Computed values

Calculations on the Re + Os system (two neutral atoms in free space) (lowest electronic state found, spin-unrestricted) with scalar-relativistic Hartree-Fock (remark: unlike r2SCAN's) yield a net unpaired electron count at an internuclear distance of 0.45 Å of 1, a net unpaired electron count at an internuclear distance of 0.8 Å of 5, a net unpaired electron count at an internuclear distance of 0.9 Å of 5, a net unpaired electron count at an internuclear distance of 1 Å of 5, a net unpaired electron count at an internuclear distance of 1.1 Å of 5 and a net unpaired electron count at an internuclear distance of 1.2 Å of 5.